Calculated properties

Compound & Space group & Case & Functional & Remark & Result \\
\hline
Pt4SSe4Te3 & #156 & biaxial ε∥ = +1.5%, (0001) plane & PBE+D3(BJ) & - & E_strained − E_unstrained 5.186 meV/atom; ⟨σ∥⟩ (tension positive) 2.630 GPa \\
Zn4S3Se & P3m1 & +0.5% biaxial strain in the (0001) plane & PET-OMAD-S (machine-learned potential) & - & E_strained − E_unstrained 0.455 meV/atom; ⟨σ∥⟩ (tension positive) 0.725 GPa \\
SnCuO2 & - & nanosheet, +1.6% in-plane uniaxial strain perpendicular to the shortest lattice vector & PET-OMAD-S (machine-learned potential) & - & E_strained − E_unstrained 1.494 meV/atom; σ2D (uniaxial, tensile positive) 0.813 N/m \\
AlGaIn2Sb4 & #42 & biaxial ε∥ = +1.5%, (001) plane & DFT-PBE & - & E_strained − E_unstrained 2.665 meV/atom; ⟨σ∥⟩ (tension positive) 0.895 GPa \\
InCo2Sb & #4 & +1.5% uniaxial strain parallel to [001] & DFT-PBEsol & - & E_strained − E_unstrained 1.319 meV/atom; longitudinal stress in uniaxial tension (+) or compression (−) 1.881 GPa \\
Ni6PtFe & #25 & (001) biaxial strain, ε∥ = -1.5%, ε⊥ = 0 & MACE-MPA-0 (machine-learned potential) & - & E_strained − E_unstrained 8.141 meV/atom; ⟨σ∥⟩ (tension positive) -7.755 GPa \\
BiInSb4Se6Te3 & - & nanosheet, +1.2% in-plane biaxial strain & PET-MAD-S 1.6 (machine-learned potential) & - & E_strained − E_unstrained 1.961 meV/atom; average in-plane stress σ2D (+ tensile, − compressive) 0.830 N/m \\
tetragonal zirconium trialuminide & - & biaxial ε∥ = -2%, (001) plane & EAM (force field) & - & E_strained − E_unstrained 2.147 meV/atom; ⟨σ∥⟩ (tension positive) -1.121 GPa \\
MoSeTe & R3m & +6.75% shear strain between [1-100] and [11-20] & rVV10 & - & E_strained − E_unstrained 16.59 meV/atom; stress in shear 3.271 GPa \\
SnTiS4 & #74 & +0.5% uniaxial strain parallel to [001] & DFT-PBE & - & E_strained − E_unstrained 0.052 meV/atom; longitudinal stress in uniaxial tension (+) or compression (−) 0.214 GPa \\
Mo2HfN3 & #12 & +1.6% uniaxial strain parallel to [010] & PET-OMat-S (machine-learned potential) & - & E_strained − E_unstrained 2.795 meV/atom; longitudinal stress in uniaxial tension (+) or compression (−) 5.253 GPa \\
VWHf2O8 & #65 & (100) biaxial strain, ε∥ = +2%, ε⊥ = 0 & CHGNet 0.3.0 (machine-learned potential) & - & E_strained − E_unstrained 13.45 meV/atom; ⟨σ∥⟩ (tension positive) 8.599 GPa \\
Co3IrSi4 & #146 & +1% uniaxial strain parallel to [0001] & GFN1-xTB (tight binding) & - & E_strained − E_unstrained 0.606 meV/atom; longitudinal stress in uniaxial tension (+) or compression (−) 1.489 GPa \\
WSnO5 & #8 & biaxial ε∥ = +1.5%, (001) plane & DFT-PBEsol & - & E_strained − E_unstrained 4.447 meV/atom; ⟨σ∥⟩ (tension positive) 3.604 GPa \\
MgZnO2 & P3m1 & +2% biaxial strain in the (0001) plane & PET-OMat-S (machine-learned potential) & - & E_strained − E_unstrained 5.622 meV/atom; ⟨σ∥⟩ (tension positive) 3.510 GPa \\
wurtzite cadmium telluride & - & -1.5% strain along [0001], no Poisson relaxation & bond-order (force field) & - & E_strained − E_unstrained 1.552 meV/atom; longitudinal stress in uniaxial tension (+) or compression (−) -0.979 GPa \\
GaIn3Te2Se2 & #22 & (100) biaxial strain, ε∥ = +1.5%, ε⊥ = 0 & DFT-PBE & - & E_strained − E_unstrained 1.320 meV/atom; ⟨σ∥⟩ (tension positive) 0.642 GPa \\
PbHfBa2O6 & #123 & (001) biaxial strain, ε∥ = +1.5%, ε⊥ = 0 & DFT-PBEsol & - & E_strained − E_unstrained 6.678 meV/atom; ⟨σ∥⟩ (tension positive) 4.967 GPa \\
SiGe7 & #156 & -3% uniaxial strain parallel to [0001] & DFT (LDA) & doubtful & E_strained − E_unstrained 9.650 meV/atom \\
GaTlSeTe & #5 & under +1.12% shear between [100] and [010] & DFT-PBE & - & E_strained − E_unstrained 0.093 meV/atom; stress in shear 0.087 GPa \\
MnPtTe2 & P-3m1 & +0.75% uniaxial strain along [11-20] & MACE-MPA-0 (machine-learned potential) & - & E_strained − E_unstrained -0.129 meV/atom; longitudinal stress in uniaxial tension (+) or compression (−) -0.125 GPa \\
InGa5N6 & Cm & +3% biaxial strain in the (001) plane & DFT-PBEsol & - & E_strained − E_unstrained 18.96 meV/atom; ⟨σ∥⟩ (tension positive) 8.627 GPa \\
zinc-blende germanium carbide & - & biaxial ε∥ = +2%, (001) plane & MACE-MPA-0 (machine-learned potential) & - & E_strained − E_unstrained 8.769 meV/atom; ⟨σ∥⟩ (tension positive) 5.607 GPa \\
tantalum pentoxide (Ta2O5) & #59 & biaxial ε∥ = +1.2%, (001) plane & SevenNet-0 (machine-learned potential) & - & E_strained − E_unstrained 6.535 meV/atom; ⟨σ∥⟩ (tension positive) 6.007 GPa \\
rock-salt ScN & Fm-3m & -1.5% biaxial strain in the (001) plane & DFT (LDA) & - & E_strained − E_unstrained 7.955 meV/atom; ⟨σ∥⟩ (tension positive) -8.128 GPa \\
PbCdSSe & #160 & (0001) biaxial strain, ε∥ = +1.6%, ε⊥ = 0 & DFT-PBE & - & E_strained − E_unstrained 4.902 meV/atom; ⟨σ∥⟩ (tension positive) 1.953 GPa \\
pyrite-type SnO2 & Pa-3 & +2% biaxial strain in the (111) plane, other dimensions held & rigid-ion Morse (force field) & - & E_strained − E_unstrained 14.04 meV/atom; ⟨σ∥⟩ (tension positive) 9.615 GPa \\
Sn2GeSi & #115 & +0.5% uniaxial strain parallel to [110] & PET-OMAD-S (machine-learned potential) & - & E_strained − E_unstrained 0.111 meV/atom; longitudinal stress in uniaxial tension (+) or compression (−) 0.260 GPa \\
NbTaCN & #156 & (0001) biaxial strain, ε∥ = +2.4%, ε⊥ = 0 & PET-MAD-S 1.6 (machine-learned potential) & - & E_strained − E_unstrained 24.32 meV/atom; ⟨σ∥⟩ (tension positive) 14.27 GPa \\
antimony telluride (Sb2Te3) & #166 & +0.75% uniaxial strain parallel to [11-20] & PET-OMAD-S+D3(BJ) (machine-learned potential) & - & E_strained − E_unstrained 0.164 meV/atom; longitudinal stress in uniaxial tension (+) or compression (−) 0.235 GPa \\
Si2GeSn & #25 & +2% uniaxial strain parallel to [001] & DFT-PBEsol & - & E_strained − E_unstrained 2.568 meV/atom; longitudinal stress in uniaxial tension (+) or compression (−) 1.755 GPa \\
HfSe2 & - & sheet, -1% biaxial strain in its plane & r2SCAN+SOC & - & E_strained − E_unstrained 2.893 meV/atom; average in-plane stress σ2D (+ tensile, − compressive) -1.213 N/m \\